Computed values

Formula & Case & Functional & Remark & Result \\
\hline
unsupported 6-cation-layer (111) slab cleaved from ferroelectric o-HfO$_{2}$ (Pca21) & polar axis c, with 1 × (OH⁻ added on the positive face and H⁺ added on the negative face), doped with 1 La for Hf and 1 interstitial H per 45 Å² cell, dopants in the outermost cation layer at the polarization's positive face & r2SCAN on r2SCAN+rVV10 geometries & not checked against measurements; includes a lasting rearrangement of the host & solution energy E$_{sol}$ referenced to h-La$_{2}$O$_{3}$, H$_{2}$O and m-HfO$_{2}$ -2.199 eV per La \\
freestanding (101)-oriented tetragonal ZrO$_{2}$ (P42/nmc) thin film with a thickness of 6 cation layers & indexed on a 3.6 × 3.6 × 5.2 Å cell, 1×2 cell, bare, doped with 2 La for Zr and 1 O vacancy per 91 Å² cell, dopants in the outermost cation layer & one-shot HSE06 on r2SCAN+rVV10 orbitals and geometries & not checked against measurements & solution energy (hexagonal La$_{2}$O$_{3}$ consumed, monoclinic ZrO$_{2}$ formed) -1.457 eV per La \\